Calculated properties

hexagonal Hg$_{3}$SeTe$_{2}$ (P6$_{3}$mc, #186) by AM05 (remark: doubtful: it includes the strain energy of another functional's geometry) => formation energy from the elements -0.16 eV atom⁻¹